Calculated properties

With DFT (PBEsol), we obtain for Cl1 Cs2 F5 Na1 V1 [I4mm, tetragonal] (spins alternating (110) planes) a net magnetization of 0.00 μB/atom.
With hybrid DFT (HSE06), we obtain for VMn3Se6 [R-3] a net magnetization of 1.40 μB/atom.
With vdW-DF-cx, we obtain for Ag4 Au4 Pb1 [I4/mmm, tetragonal] a density of states N(E) averaged over approximately E_F ± 0.2 eV of 0.284 states/eV per atom.
With MACE-MPA-0 (machine-learned potential), we obtain for Al2 Ni5 U1 [I4/mmm, tetragonal] a B_0 of 153 GPa.
Calculations on MoFeIrGe [F-43m] with rev-vdW-DF2 (remark: not the ground state) yield a net magnetization of 0.54 μB/atom.
Calculations on RuCoAg2Al6 [P3m1] (-3.6% biaxial strain in the (10-10) plane) with DFT (PBEsol) yield a volume of 15.0 Å3/atom.
With DFT (r2SCAN), we obtain for Br3 Rb1 [R-3m, rhombohedral] (on the lattice of KBr3) a theoretical band gap E_g of 2.31 eV.
Calculations on Ag1 Co2 Ru2 [I4mm, tetragonal] with DFT (PBEsol) yield a transverse sound velocity v_t of the polycrystalline aggregate of 3.110 km/s and an elastic-constant Debye temperature T_D of 442.6 K.
Calculations on Ge1 Mn1 Sn1 [I4mm, tetragonal] (spins up-down-up-down) with DFT (r2SCAN) (remark: doubtful) yield a density of states N(E) averaged over approximately E_F ± 0.4 eV of 0.481 states/eV per atom and a ΔE vs. the calculation with initially parallel spins of 11.48 meV per Mn atom.
With PET-OMat-S (machine-learned potential), we obtain for As2 Fe3 O8 [P-1, triclinic] (-1% biaxial strain in the (001) plane) a strain-induced change in total energy of 1.153 meV atom⁻¹ and a mean biaxial stress (tension positive) of -1.267 GPa.
Calculations on PtRhNiAl3 [P4mm] (-2.4% uniaxial strain along [110]) with DFT (r2SCAN) yield a strain averaged over the two transverse directions of 0.941 %.
With PBEsol+DMFT, we obtain for As1 P3 Pd2 Sr1 [Imm2, orthorhombic] a max. long-lived d moment (PM state) of 0.000 μB, a largest instantaneous d-shell moment m_inst of 0.712 μB and a mass enhancement m*/m of 1.018.
Calculations on Co1 Fe2 Pt3 [Cmmm, orthorhombic] (at 10 GPa) with vdW-DF2 yield a net magnetization of 1.39 μB/atom.
Calculations on Bi2 Li2 Th1 [P-3m1, trigonal] with hybrid DFT (HSE06) yield a B_0 of 40 GPa.
With hybrid DFT (HSE06), we obtain for Al2 Mn7 O6 [C2/m, monoclinic] a volume of 13.5 Å3/atom.
With DFT (r2SCAN), we obtain for CaGeAs2 [I-42d] a theoretical band gap E_g of 0.75 eV.
With DFT (r2SCAN), we obtain for ordered AlAs0.375Sb0.625 [R3m, rhombohedral] a m_e* of 0.19 mₑ.
Calculations on Ni7 Pt1 [P-6m2, hexagonal] (-2.4% biaxial strain in the (0001) plane) with hybrid DFT (HSE06) (remark: doubtful: the cells may be in different spin or electronic states, so their differences needn't come from the stated change) yield a density of states N(E) averaged over approximately E_F ± 0.2 eV of 0.310 states/eV per atom, a spin polarization near the Fermi level of -33.70 % and a maximum local spin moment of 1.018 μB.
Calculations on Ag1 Al1 Si1 Te4 [I-4, tetragonal] (+2.4% uniaxial strain along [001]) with B1WC yield a volume of 29.6 Å3/atom.
Calculations on In3Ga3NP4As [P1] with hybrid DFT (HSE06) yield a theoretical E_g (direct) of 1.057 eV.
With rSCAN, we obtain for As1 Mg2 O6 Y1 [R3, rhombohedral] a m_e* of 0.52 mₑ.
With SevenNet-0 (machine-learned potential), we obtain for Ga5 Lu1 Ni1 [P4/mmm, tetragonal] a polycrystalline shear modulus in the Voigt-Reuss-Hill approximation of 21.34 GPa, an E_Hill of 58.28 GPa, an elastic tensor component C11 of 105.7 GPa, an elastic tensor component C12 of 51.03 GPa, an elastic tensor component C13 of 57.58 GPa and an elastic tensor component C33 of 106.9 GPa.
With DFT (PBEsol), we obtain for InGa3P2Sb2 [Cmm2] (Cmm2 order) a volume of 25.4 Å3/atom.
Calculations on Cu4 Ge1 Mg2 Zr1 [P4/mmm, tetragonal] with DFT (r2SCAN) yield a formation enthalpy of -0.03 eV atom⁻¹.